Calculations on the point defect N_i in 2H-aluminum nitride (charge +2, spin 1/2, about C1 symmetry, nucleus: Al with 4 N at 1.86 to 1.90 Å, 4.46 Å from the atom with the most spin) with r2SCAN on HSE06 geometries (remark: the isotropic part lacks core polarization) yield an isotropic ²⁷Al hyperfine coupling a of 6.56 MHz and an axial ²⁷Al hyperfine coupling b (A∥ = a + 2b) of 0.99 MHz.